Simulation summary

InGaZnO4 (amorphous, low density, 5.53 g/cm³), O atom (bonded to 3 In and 1 Zn; 3.47 Å from the defect) at interstitial H (charge -1; as a hydroxyl; nearest metals Zn at 2.4 Å, Zn at 2.6 Å, In at 2.8 Å, Zn at 3.2 Å and In at 3.3 Å); r²SCAN (remark: not checked against measurements; a learned potential made the glass; metals trap two of the electrons, and in HSE06 such forms are almost never as stable as charge +1; without the cell's charged background, about 0.2 eV higher per unit of positive charge; with the core hole its sign may differ); O 1s XPS binding energy shift (initial-state approximation) referenced to the mean of all O sites in the defect-free film -0.05 eV; initial-state O 1s core-level binding energy shift relative to the same atom in the defect-free structure -0.14 eV
alpha-quartz silica, Fe_i, net spin 3 μB at charge -1 and 2 μB at charge -2, in a metastable form at charge -2; HISS (remark: such values missed their lab check); vertical photoionisation energy for electron release from charge state -2 2.36 eV; vertical transition energy for radiative hole capture, initial charge state -2 6.62 eV